| formula | symmetry | case | theory | remark | result |
|---|---|---|---|---|---|
| monoclinic ZnGaInO₄ | P2/m | Hf_{In}–Vac_{Ga}, with an ordered cation distribution, In sublattice site surrounded by 6 O at 2.19 Å on average, net spin moment 1 μB when the charge is +1 and 2 μB when it is 0, in a metastable geometry when it is +1 | HISS | may be a broken-symmetry spin state; one charge is never the lowest (negative U) | total mass-weighted distortion ΔQ (+1/0) 3.27 amu^½ Å; maximum atomic displacement between charge states +1 and 0 0.15 Å |
| cubic C | Fd3̄m | S_{C} defect, net spin moment: 0 μB for charge +2, 1 μB for charge +1 | DFT-r2SCAN | - | total mass-weighted distortion ΔQ (+2/+1) 0.91 amu^½ Å; maximum atomic displacement between charge states +2 and +1 0.15 Å |
| wurtzite GaN | P63mc | Mg on Ga's site next to a vacancy of Ga, net spin 2 μB at charge 0 and 3 μB at charge -1, in a metastable form at charge 0 | DFT-HSE06 | may be a broken-symmetry spin state; the spin is unsure | total mass-weighted distortion ΔQ (0/-1) 1.74 amu^½ Å; maximum atomic displacement between charge states 0 and -1 0.17 Å |
| an O vacancy near the interface of SiO2 on the polar faces of 4H-SiC (model 3) | - | 0.6 Å into the amorphous SiO2 from interface 2, the C face, (000-1), of 4H-SiC against SiO2, at a site bonded to 1 C + 1 Si | DFT-HSE06 | one site in one model; one charge is only metastable; not converged with the cell's size; this method missed its lab check; includes rebonding | mass-weighted distortion ΔQ (+2/0) 12.1 amu^½ Å |
| zinc-blende GaP | F-43m | Ir on Ga's site, net spin 0 μB at charge +2 and 1 μB at charge +1 | DD-r²SCAN | - | total mass-weighted distortion ΔQ (+2/+1) 1.99 amu^½ Å; maximum atomic displacement between charge states +2 and +1 0.12 Å |
| tetragonal ZrSiO₄ | I4₁/amd | N_{O} defect, net spin moment: 0 μB for charge +1, 1 μB for charge 0 | DFT-r2SCAN | one charge is never the lowest (negative U); the same atoms are lower as another defect; the spin is unsure | total mass-weighted distortion ΔQ (+1/0) 5.32 amu^½ Å; maximum atomic displacement between charge states +1 and 0 0.86 Å |
| ordered Hf₀.₅Zr₀.₅O₂ | Pc | Sr_{Hf} defect, net spin moment: 1 μB for charge -1, 0 μB for charge -2 | DFT-HSE06 | one charge is never the lowest (negative U) | total mass-weighted distortion ΔQ (-1/-2) 3.23 amu^½ Å; maximum atomic displacement between charge states -1 and -2 0.28 Å |
| monoclinic HfO2 | P21/c | Ti on Hf's site next to interstitial N, net spin 1 μB at charge 0 and 0 μB at charge -1 | DFT-r2SCAN | one charge is never the lowest (negative U) | total mass-weighted distortion ΔQ (0/-1) 3.19 amu^½ Å; maximum atomic displacement between charge states 0 and -1 0.30 Å |